Computed values

amorphous InGaZnO₄ (a-InGaZnO₄), O atom (bonded to 2 In and 2 Zn; 2.63 Å from the defect) at an O vacancy holding two H (charge 0; as two H on metals; the missing O was bonded to 1 In and 2 Ga; nearest metals Ga at 2.0 Å, Ga at 2.0 Å, In at 2.4 Å, Zn at 2.9 Å and Zn at 3.0 Å) by r2SCAN (remark: not checked against measurements; a learned potential made the glass; with the core hole its sign may differ) => initial-state O 1s binding-energy shift (relative to its element's mean in the defect-free film) -0.12 eV, initial-state O 1s binding-energy shift (relative to the same atom without the defect) -0.19 eV